DFT results

When a (11-20)-oriented PdIrRu surface [P3m1] (8.1 Å thick) is calculated with LDA, the calculated E_gap is 0.00 eV.
We ran HSE06 on a (10-10)-oriented Co3Fe surface [P-3m1] (6.4 Å thick) and found that its calculated E_gap is 0.00 eV.
When a sheet of ZrSeHI [R3m] (3 layers thick) is calculated with HLE16, the calculated E_gap is 0.00 eV.
We ran HSE06 on VTaGe [P-62m] and found that its calculated E_gap is 0.00 eV.
When a (11-20)-oriented GaIn4AsSb4 surface [R3m] (6.7 Å thick) is calculated with r2SCAN, the calculated E_gap is 0.48 eV.
We ran HSE06 on MgGe2O3 [C2/m] and found that its calculated E_gap is 2.88 eV.
We ran HISS on Ga5InTe4S2 [Cm] and found that its calculated E_gap is 1.81 eV.
When Cs4Au2Cu2TeSe2S [P1] is calculated with HSE06, the calculated E_gap is 2.48 eV.
We ran PBEsol+D3(BJ) on a (101)-oriented Zn4Cu2Mg surface [I4/mmm] (7.7 Å thick) and found that its calculated E_gap is 0.00 eV.
When a (100) film of HfNiAs2 (approximately 10 Å thick, indexed in the ordered unit cell, with Sb on the outermost As sites) is calculated with HSEsol, the calculated E_gap is 0.00 eV.
We ran r2SCAN on the (010) surface of Hf2NiGeSi [C2/m] (7.7 Å film) and found that its calculated E_gap is 0.00 eV.
When a (11-20)-oriented In3AgLa2 surface [P3m1] (4.9 Å thick) is calculated with LDA, the calculated E_gap is 0.00 eV.